DFT results

Within HSE06 hybrid DFT, the (100) surface of Mn₂La₂O₃Se₂ in I4/mmm, No. 139 (4.0 Å slab) (remark: not the ground state; doubtful: it includes the strain energy of another functional's geometry) is found to have a surface energy of 0.60 J/m2. Within r2SCAN+rVV10, the (001) surface of VZnO₃ in P1̄, No. 2 (15.0 Å slab) (remark: doubtful: it includes the strain energy of another functional's geometry) is found to have a surface energy of 0.66 J/m2. Within SG4, the (10-10) surface of CdZn2S3 in P31m (11.7 Å film) (remark: doubtful: it includes the strain energy of another functional's geometry) is found to have a surface energy of 0.35 J/m2. Within DFT-LDA, the (112̄0) surface of ordered In₀.₄Ga₀.₆As₀.₂Sb₀.₈ in R3m, No. 160 (8.8 Å slab) (remark: doubtful: it includes the strain energy of another functional's geometry) is found to have a surface energy of 0.60 J/m2. The (112̄0) surface of ordered Hg₀.₂Zn₀.₈Se₀.₂Te₀.₈ in R3m, No. 160 (8.6 Å slab) was studied in r2SCAN meta-GGA, where its surface energy equals 0.22 J/m2. Within DFT-LDA, the (101̄1) surface of Al₄CuNi₂ in R3̄m, No. 166 (10.4 Å slab) (remark: doubtful: it includes the strain energy of another functional's geometry) is found to have a surface energy of 2.10 J/m2. Within MACE-MPA-0 (machine-learned potential), the (110) surface of Al₃CuRu in I4mm, No. 107 (8.8 Å slab) is found to have a surface energy of 1.21 J/m2. The (010) surface of Ag₂AuPt in C2/m, No. 12 (7.1 Å slab) was studied in PET-MAD-S 1.6 (machine-learned potential), where its surface energy equals 1.31 J/m2. The (10-10) surface of Hf2Mn3Ga in P63/mmc (8.5 Å film) was studied in HSEsol (remark: doubtful: it includes the strain energy of another functional's geometry), where its surface energy equals -0.71 J/m2. The (101̄0) surface of Rh₃Ta in P6₃/mmc, No. 194 (9.5 Å slab) was studied in r2SCAN meta-GGA, where its surface energy equals 2.79 J/m2. The (110) surface of MnPtCuAl in F-43m (4.2 Å film) was studied in PBEsol+SOC, where its surface energy equals 1.68 J/m2. The (110) surface of AlAgPdHf in F4̄3m, No. 216 (9.1 Å slab) was studied in optB86b-vdW (remark: doubtful: it includes the strain energy of another functional's geometry), where its surface energy equals 1.63 J/m2. The (100) surface of CoScC₂ in P4/nmm, No. 129 (15.0 Å slab) was studied in DFT-LDA (remark: doubtful: it includes the strain energy of another functional's geometry), where its surface energy equals 2.63 J/m2. Within BEEF-vdW, the (112̄0) surface of Ni₂CoTi₂Si₄ in P3m1, No. 156 (5.8 Å slab) (remark: doubtful: it includes the strain energy of another functional's geometry) is found to have a surface energy of 2.02 J/m2. Within r2SCAN meta-GGA, the (110) surface of Ti6Ni2N in C2/m (11.4 Å film) is found to have a surface energy of 2.39 J/m2. The (010) surface of Ga₂AgSc₂ in C2/m, No. 12 (8.5 Å slab) was studied in DFT (PBEsol), where its surface energy equals 1.54 J/m2. Within PET-MAD-S 1.6 (machine-learned potential), the (110) surface of Zn₂AuPt₃ in P4/mmm, No. 123 (4.0 Å slab) is found to have a surface energy of 1.63 J/m2. The (112̄0) surface of Cu₇Ag₂ in P3̄1m, No. 162 (6.8 Å slab) was studied in r2SCAN+D3(BJ)-ATM (remark: doubtful: it includes the strain energy of another functional's geometry), where its surface energy equals 1.65 J/m2. The (010) surface of Zn₅Au in P2₁/m, No. 11 (16.0 Å slab) was studied in AM05 (remark: doubtful: it includes the strain energy of another functional's geometry), where its surface energy equals 1.55 J/m2. The (101̄0) surface of Ru₆Nb₂TaTi₃ in P3̄m1, No. 164 (11.4 Å slab) was studied in DFT (PBEsol), where its surface energy equals 2.62 J/m2. The (100) surface of Sb₅Se₅S₂ in C2/m, No. 12 (13.1 Å slab) was studied in r2SCAN meta-GGA (remark: doubtful: it includes the strain energy of another functional's geometry), where its surface energy equals 0.11 J/m2. The (101̄1) surface of In₃Mg₂ in R3̄m, No. 166 (11.5 Å slab) was studied in r2SCAN meta-GGA, where its surface energy equals 0.61 J/m2. Within BEEF-vdW, the (010) surface of Sn₂Te₅ in C2/m, No. 12 (4.3 Å slab) (remark: doubtful: it includes the strain energy of another functional's geometry) is found to have a surface energy of 0.26 J/m2. The (100) surface of GaPdRuHf in I4̄m2, No. 119 (6.3 Å slab) was studied in r2SCAN+rVV10, where its surface energy equals 2.36 J/m2. Within HSE06 hybrid DFT, the (010) surface of NiRu₄ in Immm, No. 71 (3.7 Å slab) (remark: doubtful: it includes the strain energy of another functional's geometry) is found to have a surface energy of 3.07 J/m2. Within r2SCAN meta-GGA, the (001) surface of ULiN₂ in I4₁/amd, No. 141 (11.0 Å slab) is found to have a surface energy of 0.84 J/m2. Within DFT (PBEsol), the (100) surface of SrPd4Si4 in I4/m (8.3 Å film) is found to have a surface energy of 1.37 J/m2. Within r2SCAN+D3(BJ), the (100) surface of Zn₂AgMg in I4̄m2, No. 119 (8.2 Å slab) is found to have a surface energy of 1.27 J/m2. The (100) surface of ordered Ga₀.₆Al₀.₄P in Imm2, No. 44 (5.8 Å slab) was studied in DFT-LDA (remark: doubtful: it includes the strain energy of another functional's geometry), where its surface energy equals 1.09 J/m2. The (010) surface of Ag3InSn2 in Cmcm (12.8 Å film) was studied in DFT (PBEsol), where its surface energy equals 0.88 J/m2. The (100) surface of Rh₃YP in I4mm, No. 107 (3.9 Å slab) was studied in vdW-DF-C09 (remark: doubtful: it includes the strain energy of another functional's geometry), where its surface energy equals 2.11 J/m2. Within HISS, the (101̄0) surface of Rh₃Y₂Mg in P3̄m1, No. 164 (4.0 Å slab) (remark: doubtful: it includes the strain energy of another functional's geometry) is found to have a surface energy of 1.62 J/m2.